Computed values

amorphous oxide with a metal composition of In:Ga:Zn = 1:1:2, Ga atom (neighbours O at 1.86, 1.86, 1.86 and 1.97 Å; nearest metal Ga at 2.83 Å; 3.33 Å from the defect) at an O vacancy (charge +2; the missing O was bonded to 1 Ga and 3 Zn; nearest metals Zn at 1.7 Å, Zn at 2.4 Å, Ga at 2.4 Å, Zn at 3.0 Å and Ga at 3.3 Å)
functional: r2SCAN ΔSCF
remark: not checked against measurements; a learned potential made the glass; includes a lasting rearrangement of the glass; without the cell's charged background, about 0.2 eV higher per unit of positive charge
core-electron binding energy shift ΔCEBE of Ga 2p from the Ga mean in the defect-free film: 0.49 eV

wurtzite gallium(III) nitride, complex formed by a N monovacancy and the H interstitial (V<sub>N</sub>–H<sub>i</sub>), charge +2, atom: Ga with 3 N at 1.88 Å, 2.3 Å from the defect
functional: r2SCAN ΔSCF
remark: such values missed their lab check, which had only other elements; the H fills the vacancy
E<sub>B</sub>(Ga 2p) − E<sub>B</sub>(Ga 2p, perfect crystal): 1.53 eV
initial-state Ga 2p binding-energy shift with respect to the pristine crystal: 1.62 eV
final-state contribution to the Ga 2p core-level shift relative to the perfect crystal: -0.09 eV

SiO<sub>2</sub>/GaN(1-100) stack, Ga atom (bonded to 3 N at 1.98 to 2.03 Å and 1 Ga at 2.62 Å; 1.8 Å from the defect's centre; 3.8 Å into the GaN from the interface) at an N vacancy (charge -1; 4.4 Å into the GaN from the interface) in a stack
functional: PBEsol ΔSCF on HSE06 geometries
remark: atoms' shifts narrowly missed their lab check; one small model of the interface
ΔE<sub>B</sub>(Ga 2p) with respect to the mean E<sub>B</sub> inside the GaN without the defect: -0.90 eV
initial-state term of the Ga 2p XPS chemical shift, measured from the mean peak position within the GaN layer of the defect-free model: -0.44 eV
core-hole screening term in the gallium 2p photoemission shift from the mean line inside the GaN before the defect is introduced: -0.46 eV

Al<sub>2</sub>SiO<sub>5</sub>/GaN(0001) stack, Ga atom (bonded to 3 N at 1.98 to 2.00 Å; 0.0 Å from the defect's centre; 0.8 Å into the GaN from the interface at the Ga face (0001) of GaN) at a Ga dangling bond (backed by three N) (charge 0; spin moment 1 μB; 0.8 Å into the GaN from the interface at the Ga face (0001) of GaN) in a stack
functional: PBEsol ΔSCF on HSE06 geometries
remark: atoms' shifts narrowly missed their lab check; one small model of the interface; the mean of any spin-split line
ΔE<sub>B</sub>(Ga 2p) with respect to the mean E<sub>B</sub> inside the GaN without the defect: -0.19 eV

amorphous In-Ga-Zn oxide (In:Ga:Zn = 2:1:2), Ga atom (with a share of the trapped electrons; neighbours O at 1.91, 1.96 and 2.01 Å; nearest metal In at 2.78 Å; 1.56 Å from the defect) at an O vacancy with one H 2.2 Å away (charge -1; as H on metal; the missing O was bonded to 3 In and 1 Ga; the metals nearest to the vacant site are Ga at 1.6 Å, In at 2.2 Å, In at 2.5 Å, In at 2.5 Å and Ga at 3.4 Å)
functional: r2SCAN ΔSCF
remark: not checked against measurements; a learned potential made the glass; it may ionize in a larger cell; metals trap two of the electrons, and in HSE06 such forms are almost never as stable as charge +1; without the cell's charged background, about 0.2 eV higher per unit of positive charge
core-electron binding energy shift ΔCEBE of Ga 2p from the Ga mean in the defect-free film: -0.45 eV

SiO<sub>2</sub> on the polar planes of Al<sub>0.25</sub>Ga<sub>0.75</sub>N, Ga atom (bonded to 3 N at 1.90 to 1.96 Å and 1 F at 1.99 Å; bonded to the added F; 0.9 Å into the Al0.25Ga0.75N from the interface at the metal face (0001) of Al0.25Ga0.75N) at a Ga dangling bond (backed by three N) with added F (charge 0; 0.2 Å into the Al0.25Ga0.75N from the interface at the metal face (0001) of Al0.25Ga0.75N) in a stack
functional: HSE06 ΔSCF
remark: atoms' shifts narrowly missed their lab check; one small model of the interface
ΔE<sub>B</sub>(Ga 2p) with respect to the mean E<sub>B</sub> inside the Al<sub>0.25</sub>Ga<sub>0.75</sub>N without the defect: 0.69 eV

amorphous Ga2O3, Ga atom (with a share of the trapped electrons; neighbours O at 1.92, 2.01, 2.01 and 2.11 Å; nearest metal Ga at 2.46 Å; 3.34 Å from the defect) at interstitial H (charge -1; as a hydroxyl; nearest metals Ga at 2.5 Å, Ga at 2.6 Å, Ga at 3.1 Å, Ga at 3.1 Å and Ga at 3.2 Å)
functional: LAK ΔSCF on r2SCAN geometries
remark: not checked against measurements; a learned potential made the glass; metals trap two of the electrons; includes a lasting rearrangement of the glass; without the cell's charged background, about 0.2 eV higher per unit of positive charge
core-electron binding energy shift ΔCEBE of Ga 2p from the Ga mean in the defect-free film: -1.03 eV

amorphous In-Ga oxide (In:Ga = 1:2), Ga atom (neighbours O at 1.85, 1.87 and 1.88 Å; H at 1.60 Å; nearest metal Ga at 3.06 Å; 1.6 Å from the defect) at an O vacancy holding one H (charge +1; as H on metal; the missing O was bonded to 1 In and 2 Ga; nearest metals Ga at 1.8 Å, Ga at 1.9 Å, In at 2.1 Å, Ga at 3.0 Å and Ga at 3.3 Å)
functional: LAK ΔSCF on r2SCAN geometries
remark: not checked against measurements; a learned potential made the glass; without the cell's charged background, about 0.2 eV higher per unit of positive charge
core-electron binding energy shift ΔCEBE of Ga 2p from the Ga mean in the defect-free film: 0.30 eV